Calculated properties

1. ScPdGa (P-62m, #189), (10-10) facet, 12.6-Å-thick slab: r²SCAN surface formation energy 1.70 J/m^2
2. K4NaAt5 (R-3m, #166): mBEEF reciprocal of the direction-averaged inverse hole effective mass 2.065 m0
3. NaCl-type gadolinium bismuthide, (001) facet, 15.7-Å-thick slab: HSE (remark: doubtful: it includes the strain energy of another functional's geometry) surface formation energy 0.49 J/m^2
4. KAlTi2O6 (C2/c, #15), (100) facet, 8.4-Å-thick slab: HSE EA 3.19 eV
5. SrPdIn (Pnma, #62): LDA near-Fermi-level density of states (DOS, window half-width ≈ 0.4 eV) 0.519 states/eV per atom
6. AgAlS2 (silver aluminum disulfide) (P3m1, #156), tin-for-sulfur substitution (Sn(S)) (4-fold site), 1 of 18 replaced: GGA-PBEsol (remark: doubtful) ΔE_sub 3.73 eV
7. Sr2CaPbSe4 (P2/m): HSE calculated widest band gap in the vicinity of the Fermi level 2.887 eV, calculated HOMO-LUMO gap 2.887 eV
8. Sr3Sn2O7 (Cmcm), Si substituting for Sn, 12.5% Si: r²SCAN (remark: doubtful: the cell isn't fully relaxed) calculated widest band gap in the vicinity of the Fermi level 3.000 eV, calculated HOMO-LUMO gap 3.000 eV
9. CdGa4Sb4Se (Cm), Te substituting for Sb (site 2 of 4), 1 in 12: PET-OMat-S (machine-learned potential) ΔE_sub -0.14 eV
10. CaPd12Sn3 (P4/mmm, #123), gold-for-palladium substitution (Au(Pd)) (site 2 of 5), Au doping level: 8.33%: rMS-RPBEl near-Fermi-level density of states (DOS, window half-width ≈ 0.4 eV) 0.421 states/eV per atom
11. K2NaMnCl6 (I4/m, #87), cesium-for-potassium substitution (Cs(K)), 1 of 6 replaced: GGA-PBEsol total spin moment ms of the cell 12 Bohr magnetons, maximum local spin moment 3.548 Bohr magnetons
12. D022 niobium trialuminide, (100) facet, 9.6-Å-thick slab: TM vacuum work function 4.40 eV